DFT results

- ScAuAl (space group P-62c): AM05 electronic density of states near the Fermi level (within about 0.4 eV) 0.458 states/eV per atom
- SnCu6O8 (space group Fm-3m), at 6 gigapascals: optB88-vdW electronic density of states near the Fermi level (within about 0.4 eV) 0.427 states/eV per atom
- VWTa2S8 (space group Imm2), at 1.5 gigapascals: LDA electronic density of states near the Fermi level (within about 0.4 eV) 0.561 states/eV per atom
- In4Co6SnAu (space group P3m1): r2SCAN electronic density of states near the Fermi level (within about 0.4 eV) 0.667 states/eV per atom, spin polarization P close to the Fermi level -45.54 %, largest local spin magnetic moment μ_spin 2.160 μB